Compound & Case & Functional & Remark & Result \\
\hline
amorphous In-Zn mixed oxide with a molar In-to-Zn ratio of 2:1 & O atom (bonded to 4 In; 3.10 Å from the defect) at an O vacancy (charge +2; the missing O was bonded to 2 In and 2 Zn; nearest metals Zn at 2.0 Å, In at 2.2 Å, Zn at 2.3 Å, In at 2.4 Å and In at 3.6 Å) & r²SCAN & such values missed their lab check; a learned potential made the glass; includes a lasting rearrangement of the glass & quadrupole coupling C_Q of ¹⁷O 3.95 MHz; field-gradient asymmetry η 0.56 \\
amorphous multicomponent oxide with In, Ga and Zn cations in a mole ratio of 2:3:1 & O atom (bonded to 1 In and 2 Ga; 2.94 Å from the defect) at an O vacancy holding two H (charge +2; as one H on metal and a hydroxyl; the missing O was bonded to 1 In and 2 Ga; nearest metals Ga at 1.9 Å, In at 2.1 Å, Ga at 2.5 Å, In at 3.1 Å and Ga at 3.5 Å) & LAK on r²SCAN geometries & such values missed their lab check; a learned potential made the glass & quadrupole coupling C_Q of ¹⁷O 5.60 MHz \\
amorphous In-Ga mixed oxide with a molar In-to-Ga ratio of 3:1 & O atom (bonded to 4 In; 3.17 Å from the defect) at interstitial H (charge -1; as a hydroxyl; nearest metals In at 2.3 Å, In at 2.4 Å, In at 2.7 Å, In at 2.9 Å and In at 2.9 Å) & r²SCAN & such values missed their lab check; a learned potential made the glass; metals trap two of the electrons, and in HSE06 such forms are almost never as stable as charge +1 & quadrupole coupling C_Q of ¹⁷O 1.80 MHz; field-gradient asymmetry η 0.75 \\
amorphous Ga-Zn oxide (Ga:Zn = 5:1) & O atom (bonded to 2 Ga and 1 Zn; 3.08 Å from the defect) at an O vacancy holding one H (charge +1; as H on metal; the missing O was bonded to 3 Ga; nearest metals Ga at 1.7 Å, Ga at 2.3 Å, Ga at 2.5 Å, Ga at 2.9 Å and Ga at 3.3 Å) & LAK on r²SCAN geometries & such values missed their lab check; a learned potential made the glass & quadrupole coupling C_Q of ¹⁷O 5.82 MHz \\
amorphous multicomponent oxide with In, Ga and Zn cations in a mole ratio of 3:2:1 & O atom (neighbours Zn at 1.98 Å (which has 4 O), In at 2.11 Å (5 O), In at 2.24 Å (5 O), In at 2.26 Å (5 O); 2.55 Å from the defect) at an O vacancy holding one H (charge -1; as H on metal; the missing O was bonded to 1 In, 1 Ga and 2 Zn; nearest metals Ga at 1.8 Å, Zn at 2.1 Å, In at 2.4 Å, Zn at 2.7 Å and Ga at 3.2 Å) & r²SCAN & such values missed their lab check; a learned potential made the glass; it may ionize in a larger cell; metals trap two of the electrons, and in HSE06 such forms are almost never as stable as charge +1 & quadrupole coupling C_Q of ¹⁷O -2.45 MHz; field-gradient asymmetry η 0.66 \\
amorphous InGaZnO$_{4}$ generated with a cooling rate of 3 K/ps & O atom (bonded to 3 In and 1 Ga at 2.03 to 2.21 Å), quenched, defect-free, sample ID 6 & LAK on r²SCAN geometries & such values missed their lab check; a learned potential made the glass & quadrupole coupling C_Q of ¹⁷O 1.91 MHz \\
amorphous multicomponent oxide with In, Ga and Zn cations in a mole ratio of 1:2:1 & O atom (bonded to 1 In and 2 Ga; 2.95 Å from the defect) at an O vacancy (charge +2; the missing O was bonded to 2 Ga and 1 Zn; nearest metals Ga at 2.5 Å, Zn at 2.7 Å, Ga at 2.7 Å, Ga at 2.9 Å and Ga at 3.1 Å) & HSE06 on r²SCAN geometries & such values missed their lab check; a learned potential made the glass & quadrupole coupling C_Q of ¹⁷O 4.89 MHz \\
amorphous multicomponent oxide with In, Ga and Zn cations in a mole ratio of 1:4:1 & O atom (bonded to 3 Ga at 1.80 to 2.18 Å), quenched, defect-free, sample ID 7 & r²SCAN with semicore states & such values missed their lab check; a learned potential made the glass & quadrupole coupling C_Q of ¹⁷O 5.37 MHz \\
amorphous Ga-Zn oxide (Ga:Zn = 1:1) & O atom (bonded to 1 Ga and 3 Zn; 3.88 Å from the defect) at interstitial H (charge -1; as H on metal; nearest metals Zn at 1.7 Å, Zn at 1.7 Å, Ga at 2.6 Å, Ga at 3.0 Å and Zn at 3.4 Å) & r²SCAN & such values missed their lab check; a learned potential made the glass; the structure isn't a minimum in HSE06; usually not the lowest form at this charge & quadrupole coupling C_Q of ¹⁷O -3.51 MHz; field-gradient asymmetry η 0.41 \\
amorphous In-Zn mixed oxide with a molar In-to-Zn ratio of 1:3 & O atom (bonded to 2 In and 2 Zn; 2.66 Å from the defect) at an O vacancy with one H 3.4 Å away (charge -1; as H on metal; the missing O was bonded to 4 Zn; the metals nearest to the vacant site are In at 1.8 Å, Zn at 1.9 Å, Zn at 1.9 Å, Zn at 2.7 Å and Zn at 3.1 Å) & HSE06 on r²SCAN geometries & such values missed their lab check; a learned potential made the glass; it may ionize in a larger cell; metals trap two of the electrons, and in HSE06 such forms are almost never as stable as charge +1; the sign means little, as η is near 1 & quadrupole coupling C_Q of ¹⁷O 2.24 MHz \\
glassy In$_{2}$O$_{3}$ & O atom (bonded to 3 In at 2.03 to 2.18 Å), quenched, defect-free, sample ID 5 & r²SCAN with semicore states & such values missed their lab check; a learned potential made the glass & quadrupole coupling C_Q of ¹⁷O 4.37 MHz \\
amorphous In-Zn mixed oxide with a molar In-to-Zn ratio of 1:1 & O atom (bonded to 1 In and 3 Zn at 2.02 to 2.23 Å), quenched, defect-free, sample ID 6 & LAK on r²SCAN geometries & such values missed their lab check; a learned potential made the glass & quadrupole coupling C_Q of ¹⁷O 3.02 MHz \\
amorphous multicomponent oxide with In, Ga and Zn cations in a mole ratio of 2:1:3 & O atom (bonded to 3 In and 1 Zn at 2.07 to 2.36 Å), quenched, defect-free, sample ID 3 & r²SCAN with semicore states & such values missed their lab check; a learned potential made the glass & quadrupole coupling C_Q of ¹⁷O 2.65 MHz \\
amorphous In-Ga-Zn oxide (In:Ga:Zn = 10:1:1) & O atom (bonded to 4 In at 2.09 to 2.21 Å), defect-free, quenched sample 6 & LAK on r²SCAN geometries & such values missed their lab check; a learned potential made the glass & quadrupole coupling C_Q of ¹⁷O 2.02 MHz \\
amorphous In-Zn mixed oxide with a molar In-to-Zn ratio of 5:1 & O atom (bonded to 3 In and 1 Zn; 3.93 Å from the defect) at interstitial H (charge -1; as a hydroxyl; nearest metals Zn at 2.4 Å, In at 2.6 Å, In at 2.6 Å, In at 2.7 Å and In at 2.9 Å) & HSE06 on r²SCAN geometries & such values missed their lab check; a learned potential made the glass; metals trap two of the electrons, and in HSE06 such forms are almost never as stable as charge +1; includes a lasting rearrangement of the glass & quadrupole coupling C_Q of ¹⁷O -2.22 MHz \\
amorphous In-Ga mixed oxide with a molar In-to-Ga ratio of 1:2 & O atom (bonded to 3 Ga at 1.83 to 1.87 Å), quenched, defect-free, sample ID 7 & r²SCAN with semicore states & such values missed their lab check; a learned potential made the glass & quadrupole coupling C_Q of ¹⁷O 5.51 MHz \\
amorphous multicomponent oxide with In, Ga and Zn cations in a mole ratio of 1:3:2 & O atom (bonded to 1 In and 2 Zn at 1.83 to 2.08 Å), quenched, defect-free, sample ID 8 & LAK on r²SCAN geometries & such values missed their lab check; a learned potential made the glass & quadrupole coupling C_Q of ¹⁷O 4.96 MHz \\
amorphous Ga-Zn oxide (Ga:Zn = 2:1) & O atom (bonded to 3 Ga at 1.85 to 1.90 Å), defect-free, quenched sample 6 & LAK on r²SCAN geometries & such values missed their lab check; a learned potential made the glass & quadrupole coupling C_Q of ¹⁷O 5.43 MHz \\
amorphous In-Ga-Zn oxide (In:Ga:Zn = 4:1:1) & O atom (bonded to 2 In and 1 Ga at 1.82 to 2.22 Å), defect-free, quenched sample 7 & r²SCAN with semicore states & such values missed their lab check; a learned potential made the glass & quadrupole coupling C_Q of ¹⁷O 4.69 MHz \\
amorphous In-Ga-Zn oxide (In:Ga:Zn = 1:1:2) & O atom (bonded to 1 In, 2 Ga and 1 Zn at 1.84 to 2.32 Å), defect-free, quenched sample 8 & r²SCAN with semicore states & such values missed their lab check; a learned potential made the glass & quadrupole coupling C_Q of ¹⁷O 2.74 MHz \\
amorphous In-Ga mixed oxide with a molar In-to-Ga ratio of 1:5 & O atom (bonded to 1 In and 2 Ga; 3.02 Å from the defect) at an O vacancy holding one H (charge -1; as H on metal; the missing O was bonded to 1 In and 2 Ga; nearest metals Ga at 1.4 Å, Ga at 1.6 Å, In at 2.4 Å, Ga at 2.9 Å and Ga at 3.4 Å) & HSE06 on r²SCAN geometries & such values missed their lab check; a learned potential made the glass; metals trap two of the electrons, and in HSE06 such forms are almost never as stable as charge +1 & quadrupole coupling C_Q of ¹⁷O 4.56 MHz \\
amorphous In-Ga mixed oxide with a molar In-to-Ga ratio of 2:1 & O atom (bonded to 3 In and 1 Ga at 1.93 to 2.41 Å), quenched, defect-free, sample ID 4 & r²SCAN with semicore states & such values missed their lab check; a learned potential made the glass & quadrupole coupling C_Q of ¹⁷O -2.68 MHz \\
amorphous In-Ga mixed oxide with a molar In-to-Ga ratio of 1:1 & O atom (bonded to 2 In and 1 Ga; 2.88 Å from the defect) at an O vacancy holding two H (charge 0; as two H on metals; the missing O was bonded to 2 In and 2 Ga; nearest metals Ga at 2.2 Å, Ga at 2.2 Å, In at 2.3 Å, In at 2.8 Å and In at 3.4 Å) & HSE06 on r²SCAN geometries & such values missed their lab check; a learned potential made the glass & quadrupole coupling C_Q of ¹⁷O 6.43 MHz \\
amorphous In-Ga-Zn oxide (In:Ga:Zn = 3:1:1) & O atom (bonded to 4 In; 3.20 Å from the defect) at an O vacancy holding one H (charge +1; as H on metal; the missing O was bonded to 2 In and 1 Ga; nearest metals Ga at 1.8 Å, In at 2.1 Å, In at 2.6 Å, In at 3.2 Å and In at 3.7 Å) & LAK on r²SCAN geometries & such values missed their lab check; a learned potential made the glass & quadrupole coupling C_Q of ¹⁷O -1.65 MHz \\